First-principles data

Calculations on gold aluminum indium sulfide (Au2AlInS4) in P222_1, orthorhombic with PET-MAD-S 1.6 (machine-learned potential) yield a lowest zone-centre optic mode frequency (negative when imaginary) of -41.37 cm^-1.

With SevenNet-0 (machine-learned potential), we obtain for V2CuZn in Ama2 a lowest zone-centre optic mode frequency (negative when imaginary) of 83.61 cm^-1.

With r2SCAN, we obtain for yttrium manganese ruthenium silicide (Y2Mn3RuSi4) in P-4m2, tetragonal a lowest zone-centre optic mode frequency (negative when imaginary) of 117.8 cm^-1.

Calculations on Ba2Zn2Sn intermetallic in C2/c, monoclinic with PBEsol yield a lowest zone-centre optic mode frequency (negative when imaginary) of 45.13 cm^-1.

Calculations on Ti2WCo6Ni3 intermetallic in R3m, rhombohedral with PBEsol yield a lowest zone-centre optic mode frequency (negative when imaginary) of 127.2 cm^-1.

With PET-OMat-S (machine-learned potential), we obtain for gallium vanadate in Pnc2, orthorhombic a lowest zone-centre optic mode frequency (negative when imaginary) of 131.2 cm^-1.

Calculations on ZrSi5C3Ge3 in P3m1, trigonal with PET-MAD-S 1.6 (machine-learned potential) yield a lowest zone-centre optic mode frequency (negative when imaginary) of 23.75 cm^-1.

Calculations on cooperite (platinum monosulfide) ((001) in-plane biaxial strain of -1.5%) with GFN1-xTB (tight binding) (remark: doubtful: it relaxed to a cell whose proportions differ from the given one's by over 8%) yield a lowest zone-centre optic mode frequency (negative when imaginary) of 74.79 cm^-1.

With GAM, we obtain for Ga2BN3 in Imm2, orthorhombic a lowest zone-centre optic mode frequency (negative when imaginary) of 168.5 cm^-1.

Calculations on zinc nickel bromide (ZnNi2Br6) in P-31m, trigonal with rVV10 yield a lowest zone-centre optic mode frequency (negative when imaginary) of 67.15 cm^-1.

With r2SCAN, we obtain for Sr3Cd2P4 in C2/m a lowest zone-centre optic mode frequency (negative when imaginary) of 79.14 cm^-1.

Calculations on CuZr in Pm-3m (+1.5% uniaxial strain along [111]) with MEAM (force field) yield a lowest zone-centre optic mode frequency (negative when imaginary) of 171.4 cm^-1.